Calculated properties

r²SCAN gives Al incorporated on Ge or Si sites at the boundary between the Si₀.₇₅Ge₀.₂₅ layer and the underlying Si(110) (areal density 1.19 × 10¹⁴ cm⁻²) (remark: the alloy is an ordered stand-in) a segregation energy (from the interior of Si) of -0.15 eV, a segregation energy (from the interior of Si0.75Ge0.25) of 0.02 eV and a partition energy (inside Si0.75Ge0.25 less inside Si) of -0.17 eV. r²SCAN predicts that a film of crystalline Mo₃Zr on a-HfO₂, interfacial oxygen 4.5 nm⁻² (remark: a learned potential made the glass; this method failed its lab check) has an effective work function of 4.021 eV. r2SCAN+rVV10 gives tantalum nitride (110)/indium monoselenide monolayer (remark: the sheet didn't stay whole) a unrelaxed work of separation of 3.850 J/m², a spacing of 2.092 Å, a work function of the contact of 4.347 eV and a change of vacuum level on adding the sheet of 1.001 eV. r2SCAN+rVV10 predicts that zirconium disilicide (010) deposited on titanium diselenide (0001) has a work of separation of 1.96 J/m², a shortest distance across of 2.65 Å and a contact potential of -2.06 eV. r²SCAN predicts that a film of crystalline ScZrN₂ on a-HfO₂, interfacial oxygen 2 nm⁻² (remark: a learned potential made the glass; this method failed its lab check) has an effective work function of 4.099 eV. r2SCAN+rVV10 predicts that chromium(110) on top of rutile-type magnesium fluoride (101) has a spacing of 1.92 Å. r2SCAN+rVV10 with HSE06 band edges predicts that Gd₂BiO₂(001)/zirconium molybdate (001) (remark: this method failed a lab check: a barrier's change between two metals on one substrate; 4f levels left out) has an electron barrier of 0.47 eV and a hole barrier of 3.86 eV. r2SCAN with HSE06 band edges gives a film of PtW on a-HfO₂ (remark: a learned potential made the glass; doubtful) a hole barrier of 3.526 eV. r2SCAN+rVV10 with HSE06 band edges gives Fm-3m PaAs(100) on P63/mmc InSe(0001) (remark: this method failed a lab check: a barrier's change between two metals on one substrate) an electron barrier of 0.04 eV and a hole barrier of 1.08 eV. r2SCAN+rVV10 gives technetium(101̄0) deposited on KNdS₂(101̄4) (remark: this method failed a lab check: work of separation) a work of separation of 1.86 J/m². r2SCAN+rVV10 with HSE06 band edges predicts that dihafnium silicide (101)/hexagonal gallium nitride (101̄0) (remark: this method failed a lab check: a barrier's change between two metals on one substrate) has an electron barrier of 0.70 eV and a hole barrier of 2.50 eV. r2SCAN+rVV10 with HSE06 band edges predicts that monolayer MoSSe (Se side down) on Rh(111) (remark: this method failed a lab check: a barrier's change between two contacts, against spectra) has an electron barrier of 1.038 eV and a hole barrier of 0.909 eV. HSE06+SOC gives Cd0.8125Mg0.1875S0.8125Se0.1875/In0.25Al0.625Ga0.125As0.8125Sb0.1875 on InP(110) a hole barrier from the first layer into the second of -1.522 eV, a calculated first layer's gap of 2.265 eV and a calculated second layer's gap of 1.455 eV. r2SCAN+rVV10 with dielectric-dependent hybrid r2SCAN band edges gives the copper gallium diselenide (110)/aluminum phosphide (110) heterojunction a valence offset (film less substrate) of 0.84 eV. HSE gives B incorporated on Ge or Si sites at the boundary between the Si₀.₅Ge₀.₅ layer and the underlying Si(001) (areal density 1.69 × 10¹⁴ cm⁻²) (remark: the alloy is an ordered stand-in) an energy relative to the main interface site (in place of Si, in the interior of Si) of 0.19 eV, an energy relative to the main interface site (in place of Si, in the first atomic layer of Si0.5Ge0.5) of 0.00 eV, an energy relative to the main interface site (in place of Si, in the second atomic layer of Si0.5Ge0.5) of 0.01 eV and an energy relative to the main interface site (in place of Si, in the interior of Si0.5Ge0.5) of -0.07 eV. r2SCAN+rVV10 gives Pd(111) on Ca-ended CaZrO3(010) (orthorhombic perovskite structure) a spacing of 2.26 Å. r2SCAN+rVV10 gives titanium aluminide (101) deposited on lanthanum hafnate (110) a shortest distance across of 1.89 Å and an interface dipole of 1.71 eV. HSE predicts that As in place of Si at the interface of CoSi2(110) on Si(110) (1.59×10¹⁴ per cm²) (remark: the contact is strongly strained; an idealized interface; the same calculation in r2SCAN failed its lab check) has a segregation energy (from the interior of Si) of -0.68 eV, a segregation energy (from the interior of CoSi2) of -0.58 eV and a partition energy (inside CoSi2 less inside Si) of -0.09 eV. r2SCAN+rVV10 gives Nb₃Al₂C(110) deposited on cubic hafnium oxide (110) a shortest distance across of 1.81 Å and an interface dipole of 1.90 eV. r2SCAN+rVV10 with HSE06 band edges predicts that F-43m GaSb(110) on Ia-3 Dy2O3(110) (remark: 4f levels left out) has a valence offset (film less substrate) of 2.64 eV and a conduction offset (film less substrate) of -2.23 eV. r2SCAN+rVV10 with dielectric-dependent hybrid r2SCAN band edges predicts that the InGaP₂(112) [zincblende (110)]/copper indium diselenide (110) heterojunction, coincidence cell 2 (remark: not checked against measurements) has a valence offset (film less substrate) of -0.22 eV and a conduction offset (film less substrate) of 0.90 eV. HSE gives SiO₂/Si(001):Sb_Si, interface site, rough model (areal density 1.69 × 10¹⁴ cm⁻²) (remark: energies inside the oxide are probably several eV too high; an idealized interface; this method failed its lab check) an energy relative to the main interface site (in place of Si, in the interior of Si) of 0.05 eV, an energy relative to the main interface site (in place of Si, in the third atomic layer of Si) of 0.00 eV and an energy relative to the main interface site (in place of Si, in the interior of SiO2) of 5.55 eV. r2SCAN+rVV10 predicts that scandium vanadate (110) deposited on Ca₄Bi₂O(001) has a work of separation of 0.82 J/m², a shortest distance across of 2.28 Å and an interface dipole of 1.60 eV. HSE06+SOC gives the In₀.₄₃₇₅Al₀.₅₆₂₅As₀.₉₃₇₅P₀.₀₆₂₅/In₀.₃₇₅Ga₀.₆₂₅P interface on GaP₀.₅₆₂₅Sb₀.₄₃₇₅(001) an electron barrier from the first layer into the second of -0.054 eV, a hole barrier from the first layer into the second of 0.098 eV, a calculated first layer's gap of 1.706 eV and a calculated second layer's gap of 1.750 eV.